Calculated properties

With LAK ΔSCF on r²SCAN geometries, we obtain for an In atom (with a share of the trapped electrons; neighbours O at 2.12, 2.12, 2.32 and 2.50 Å; nearest metal Ga at 2.71 Å; 1.69 Å from the defect) at an O vacancy (charge 0; the missing O was bonded to 3 In and 1 Ga; nearest metals In at 1.7 Å, Ga at 1.7 Å, In at 2.6 Å, In at 2.8 Å and In at 3.5 Å) in amorphous mixed oxide of indium, gallium and zinc in the atomic proportions 3:1:1 (remark: not checked against measurements; a learned potential made the glass) an In 3d core-level shift (CLS) from the mean In binding energy in the pristine film of -0.27 eV.

With HSE06 ΔSCF on r²SCAN geometries, we obtain for an In atom (neighbours O at 2.07, 2.07, 2.12, 2.18 and 2.34 Å; nearest metal In at 3.08 Å; 3.35 Å from the defect) at interstitial H (charge +1; as a hydroxyl; nearest metals Ga at 2.3 Å, In at 2.6 Å, In at 2.8 Å, In at 3.0 Å and In at 3.0 Å) in indium gallium oxide (amorphous, 3 In per 1 Ga) (remark: not checked against measurements; a learned potential made the glass; without the cell's charged background, about 0.2 eV higher per unit of positive charge) an In 3d core-level shift (CLS) from the mean In binding energy in the pristine film of 0.17 eV.

With HSE06 ΔSCF, we obtain for an In atom (bonded to 5 O at 2.06 to 2.31 Å and 1 F at 2.27 Å; bonded to the added F; 6.6 Å into the amorphous In3GaZn2O8 from the interface) at an O vacancy with added 2 F (charge 0; 6.6 Å into the amorphous In3GaZn2O8 from the interface) in a stack of amorphous Al2O3 on amorphous In3GaZn2O8 (remark: atoms' shifts narrowly missed their lab check; one small model of the interface; includes a wider rearrangement of the stack) a ΔEB(In 3d) relative to the same atom in the defect-free system of 0.42 eV.

With LAK ΔSCF on r²SCAN geometries, we obtain for the nearest metal to an H on metal at an O vacancy holding one H (charge +1) in amorphous mixed oxide of indium, gallium and zinc in the atomic proportions 4:1:1 (remark: not checked against measurements; a learned potential made the glass; without the cell's charged background, about 0.2 eV higher per unit of positive charge; some sites include a lasting rearrangement of the glass) an average In 3d binding energy shift for 8 sites occupied by In, with respect to the In average in the defect-free film of 0.17 eV, a lowest shift in In 3d core-electron binding energy (ΔCEBE) among 8 indium sites, measured from the indium mean in the defect-free film of -0.09 eV, a highest In 3d core-level shift among 8 In sites, relative to the mean In 3d binding energy of the defect-free film of 0.54 eV, a mean core-level binding-energy shift ΔEB of In 3d (5 sites bonded to 4 O and 1 H, zero at the In average of the defect-free film) of 0.15 eV and a mean core-level binding-energy shift ΔEB of In 3d (3 sites bonded to 5 O and 1 H, zero at the In average of the defect-free film) of 0.20 eV.

Calculations on an In atom (neighbours O at 2.00, 2.05, 2.09 and 2.21 Å; nearest metal Zn at 2.96 Å; 2.36 Å from the defect) at an O vacancy (charge +2; the missing O was bonded to 3 In and 1 Zn; nearest metals In at 2.2 Å, Zn at 2.3 Å, In at 2.4 Å, In at 2.6 Å and Ga at 3.1 Å) in InGaZnO₄ in the amorphous state with LAK ΔSCF on r²SCAN geometries (remark: not checked against measurements; a learned potential made the glass; without the cell's charged background, about 0.2 eV higher per unit of positive charge) yield an In 3d core-level shift (CLS) from the mean In binding energy in the pristine film of 0.65 eV.

Calculations on an In atom (with a share of the trapped electrons; neighbours O at 2.09, 2.14, 2.14 and 2.28 Å; nearest metal In at 3.08 Å; 1.81 Å from the defect) at an O vacancy holding one H (charge -1; as H on metal; the missing O was bonded to 3 In; nearest metals In at 1.8 Å, In at 1.9 Å, In at 2.2 Å, In at 3.5 Å and In at 3.5 Å) in In₂O₃ in the amorphous state with r²SCAN ΔSCF (remark: not checked against measurements; a learned potential made the glass; it may ionize in a larger cell; metals trap two of the electrons, and in HSE06 such forms are almost never as stable as charge +1; without the cell's charged background, about 0.2 eV higher per unit of positive charge) yield an In 3d core-level shift (CLS) from the mean In binding energy in the pristine film of -0.21 eV.

Calculations on an In atom (neighbours O at 2.03, 2.05 and 2.05 Å; H at 1.81 Å; nearest metal Zn at 3.10 Å; 1.81 Å from the defect) at an O vacancy holding one H (charge +1; as H on metal; the missing O was bonded to 1 In, 1 Ga and 2 Zn; nearest metals In at 2.0 Å, Zn at 2.3 Å, Zn at 2.4 Å, Ga at 2.7 Å and Zn at 3.5 Å) in amorphous In-Ga-Zn oxide (In:Ga:Zn = 1:1:2) with HSE06 ΔSCF on r²SCAN geometries (remark: not checked against measurements; a learned potential made the glass; includes a lasting rearrangement of the glass; without the cell's charged background, about 0.2 eV higher per unit of positive charge) yield an In 3d core-level shift (CLS) from the mean In binding energy in the pristine film of 0.65 eV.

Calculations on the nearest metal to an H on metal at an O vacancy holding one H (charge -1; with two electrons trapped on metals) in amorphous mixed oxide of indium, gallium and zinc in the atomic proportions 10:1:1 with HSE06 ΔSCF on r²SCAN geometries (remark: not checked against measurements; a learned potential made the glass; without the cell's charged background, about 0.2 eV higher per unit of positive charge; most sites may ionize in a larger cell; some sites include a lasting rearrangement of the glass; most sites are probably less stable than at charge +1) yield an average In 3d binding energy shift for 7 sites occupied by In, with respect to the In average in the defect-free film of 0.14 eV, a lowest shift in In 3d core-electron binding energy (ΔCEBE) among 7 indium sites, measured from the indium mean in the defect-free film of -0.03 eV and a highest In 3d core-level shift among 7 In sites, relative to the mean In 3d binding energy of the defect-free film of 0.37 eV.

Calculations on an In atom (with a share of the trapped electrons; neighbours O at 2.20, 2.27 and 2.35 Å; nearest metal Zn at 2.88 Å; 3.05 Å from the defect) at interstitial H (charge -1; as a hydroxyl; nearest metals Ga at 2.4 Å, Zn at 2.5 Å, In at 3.1 Å, Ga at 3.4 Å and Zn at 3.7 Å) in amorphous mixed oxide of indium, gallium and zinc in the atomic proportions 1:3:2 with r²SCAN ΔSCF (remark: not checked against measurements; a learned potential made the glass; it may ionize in a larger cell; metals trap two of the electrons, and in HSE06 such forms are almost never as stable as charge +1; without the cell's charged background, about 0.2 eV higher per unit of positive charge) yield an In 3d core-level shift (CLS) from the mean In binding energy in the pristine film of -0.90 eV.

With r²SCAN ΔSCF on HSE06 geometries, we obtain for an In atom (bonded to 2 O at 2.02 to 2.17 Å and 2 As at 2.65 to 2.69 Å; 0.5 Å into the InAs from the interface) in a stack of HfO2 on In-terminated InAs(001) (remark: atoms' shifts narrowly missed their lab check; one small model of the interface) a ΔBE(In 3d) vs. the InAs interior mean of 0.09 eV.

Calculations on an In atom (with a share of the trapped electrons; neighbours O at 2.07, 2.11 and 2.20 Å; nearest metal Zn at 2.63 Å; 4.41 Å from the defect) at interstitial H (charge -1; as a hydroxyl; nearest metals In at 2.5 Å, Zn at 2.6 Å, Ga at 2.6 Å, In at 2.6 Å and In at 3.0 Å) in amorphous In-Ga-Zn oxide (In:Ga:Zn = 2:1:1) with r²SCAN ΔSCF (remark: not checked against measurements; a learned potential made the glass; it may ionize in a larger cell; metals trap two of the electrons, and in HSE06 such forms are almost never as stable as charge +1; includes a lasting rearrangement of the glass; without the cell's charged background, about 0.2 eV higher per unit of positive charge) yield an In 3d core-level shift (CLS) from the mean In binding energy in the pristine film of -0.88 eV.

With HSE06 ΔSCF on r²SCAN geometries, we obtain for a random atom in amorphous In-Ga-Zn oxide (In:Ga:Zn = 2:1:3) (defect-free) (remark: not checked against measurements; a learned potential made the glass) a maximum ΔEB(In 3d) over 4 sites, referenced to the mean for In in the defect-free film of 0.30 eV, a site-to-site variation (1σ) in the In 3d core-level shift across 4 sites of 0.26 eV, a mean O 1s core-level binding-energy shift over 16 sites (relative to the O mean in the defect-free film) of 0.04 eV, a lowest O 1s core-level shift among 16 sites, relative to the mean O 1s binding energy of the defect-free film of -1.18 eV, a maximum ΔEB(O 1s) over 16 sites, referenced to the mean for O in the defect-free film of 0.77 eV and a site-to-site variation (1σ) in the O 1s core-level shift across 16 sites of 0.48 eV.